Calculated properties

crystal & system & theory & remark & C_Q (e²qQ/h) of ¹⁷O [MHz] \\
\hline
InGaZnO4 quenched into the amorphous state at 270 K ps⁻¹ & O atom (bonded to 1 In, 1 Ga and 2 Zn at 1.90 to 2.23 Å), defect-free, melt-quenched sample 1 & r2SCAN with semicore states & such values missed their lab check; a learned potential made the glass & -2.10 \\